Computed values

orthorhombic NiSi (nickel monosilicide) (Pnma, No. 62), random distribution of Cu on the Ni sublattice, defect-to-lattice-site ratio 6.2:100, corresponding to 12% of the nickel positions by DFT-PBEsol → typical Cu–Cu nearest-neighbor distance 3.56 angstrom, typical nearest-neighbor distance from Cu to Ni 2.61 angstrom, typical nearest-neighbor distance from Cu to Si 2.32 angstrom, typical Ni–Ni nearest-neighbor distance 2.64 angstrom, typical nearest-neighbor distance from Ni to Si 2.27 angstrom, typical Si–Si nearest-neighbor distance 2.65 angstrom